Computed values

Rb5CrCl8 in Cmmm; r2SCAN+U+rVV10 shifted to the HSE06 gap; refractive index for 589 nm light polarised parallel to the a-axis 1.56; refractive index along the b axis at 589 nm 1.56; n (E ∥ c, λ = 589 nm) 1.57
BaCdPuO5 in C2/c, monoclinic; r2SCAN shifted to the HSE06 gap; refractive index n for 589 nm light polarised nearly perpendicular to (010) 2.09; RI at 589 nm (31° from the c axis) 2.14; n (λ = 589 nm, E at 58° to a) 2.40